DFT results

V_O centre in the near-interface region of the SiO₂/4H-SiC(11-20) system, site in the amorphous SiO₂ film, 2.0 Å off interface 1, CN = 2 (Si) by DFT (r2SCAN) (remark: one site in one model; a metastable level in HSE06; the carrier is trapped on other atoms nearby; the same calculation in HSE06 missed its lab check) => trap energy ET − EV for the 0/-1 transition, with EV of 4H-SiC 2.56 eV